Computed values

Q: What does optB88-vdW//rev-vdW-DF2 give for the reaction SiH3N(CH3)2* → N(CH3)2* + SiH3* on Si-terminated C54-TiSi2(111) precovered with 1.7 C6H6 per nm² (1.82 nm² cell) (remark: the same calculation in rev-vdW-DF2 missed its lab check on clean surfaces' barriers; the barrier may be too high, as the path starts above the reactants' lowest state)?
A: The E_TS − E_IS, with the adsorbed reactant as initial state is 0.31 eV.

Q: What does r2SCAN+rVV10 on rev-vdW-DF2 geometries give for an ordered monolayer of the amine C18H39N (R-NH2 → RNH2*, R = octadecyl) on bare ZrN(100) surface (surface density 4.77 molecules per nm², 1 in each cell) (remark: not checked against measurements)?
A: The reaction energy per molecule relative to the uncoated surface and gas-phase molecules (negative = favorable) is -2.37 eV and the Φ_bare is 2.29 eV.

Task: estimate the r2SCAN on HSE06 geometries result for the complex formed by a Zr atom occupying an Al lattice site and a Ca atom occupying an Al lattice site in aluminum nitride (charge +1, spin 1/2, about C1 symmetry, nucleus: Zr with 4 N at 1.99 to 2.07 Å, part of the defect, 4.73 Å from the atom with the most spin).
Answer: e²qQ/h (⁹¹Zr) -25.4 MHz and N↑ − N↓ in the atom's Voronoi cell 0.000 electrons

Task: estimate the PBE0-D3(BJ)//ωB97X-D3(BJ) result for Cl⁻ formation by electron-impact ion-pair dissociation of CoCl2(THF) vapour, with CoCl(THF)⁺ as the counter-ion (thf: tetrahydrofuran) (remark: not checked against measurements).
Answer: thermochemical reaction threshold ΔE(0 K) 7.15 eV

Task: estimate the PBE0-D3(BJ) on r2SCAN+rVV10 geometries result for the reaction B-C + HBr → B-Br + H-C of one molecule with one B-C bond in SiBCN glass (H atomic fraction 8%, model stoichiometry Si28B24N54C8H10) (at one representative 1.65 Å B–C bond, attacked B coordinated by 2 N and 1 C, leaving C by 3 B and 1 Si at 103°, 113° and 117° to that bond) (remark: the glass is a bond-switching model; this glass's gap and easiest reactions may be those of defects).
Answer: calculated Γ-point band gap of the cell before the molecule is introduced 4.09 eV

Q: What does RPBE ΔSCF on r2SCAN+rVV10 geometries give for a Cl atom (bonded to 3 Co of the surface) of the adsorbed product of the step BCl3 → BCl2* + Cl* on bare Co(0001) surface (areal coverage of 1.19 per square nanometer) (remark: its lab check passed, but had no case like this; the product may have lower forms)?
A: The Cl 2p3/2 binding energy (referenced to the Fermi level, calibrated to one measured line) is 198.75 eV.

Q: What does r2SCAN+rVV10 give for a surface Hf atom (bonded to 6 O, and to O of the adsorbate; 1.5 Å below the adsorbate-free surface's top heavy atom) beside intact adsorbed HCHO on amorphous HfO2 with 6.7 OH per nm² (coverage 0.84 per nm²) (remark: one small patch, and a learned potential made the glass; at best metastable, as a reacted form is lower; a bond of the surface opens)?
A: The shortest Hf–O bond length is 2.03 Å, the maximum bond distance r_max(Hf–O) is 2.44 Å and the Hf–O(ads) bond length is 2.09 Å.

Q: What does r2SCAN on HSE06 geometries give for the complex formed by a Zr atom occupying a Ga lattice site and a Fe atom occupying a Ga lattice site in β-gallium(III) oxide (charge +1, spin 5/2, on the Ga site with 6 O at a mean 2.00 Å and the Ga site with 6 O at a mean 2.00 Å, about C1 symmetry, nucleus: O with 2 Ga at 1.84 Å and 1 Fe at 1.96 Å, 1.96 Å from the atom with the most spin)?
A: The ¹⁷O quadrupolar coupling constant C_Q is 5.70 MHz and the N↑ − N↓ in the atom's Voronoi cell is 0.129 electrons.

Task: estimate the B2GP-PLYP-D3(BJ)//ωB97X-D3(BJ) result for the gas-phase dissociative electron attachment e⁻ + VH(vinyl)3 → VH(vinyl)2⁻ (rearranged) + C2H3 (remark: not checked against measurements).
Answer: thermochemical reaction threshold ΔE(0 K) 1.35 eV

Q: What does r2SCAN meta-GGA give for an O atom (bonded to 2 In and 1 Zn; 3.11 Å from the defect) at an O vacancy (charge 0; the missing O was bonded to 2 In and 1 Zn; nearest metals In at 1.7 Å, In at 1.9 Å, Zn at 2.0 Å, Zn at 2.9 Å and Ga at 3.6 Å) in non-crystalline In–Ga–Zn oxide with [In]:[Ga]:[Zn] = 2:1:2 (remark: such values missed their lab check; a learned potential made the glass)?
A: The ¹⁷O C_Q is 4.46 MHz and the EFG tensor asymmetry is 0.22.

Q: What does r2SCAN meta-GGA give for an O atom (bonded to 1 Ga and 3 Zn at 1.89 to 2.08 Å) in amorphous ternary oxide containing gallium and zinc in a mole ratio of 1 to 1 (defect-free, melt-quenched sample 4) (remark: such values missed their lab check; a learned potential made the glass)?
A: The ¹⁷O C_Q is -2.78 MHz and the EFG tensor asymmetry is 0.26.

Q: What does PBEsol on r2SCAN geometries give for a Hf atom occupying a vanadium lattice site in hexagonal vanadium nitride (space group P-6m2) (remark: not checked against measurements)?
A: The dissolution energy of Hf with elemental bulk Hf and V as reference states is 1.08 eV.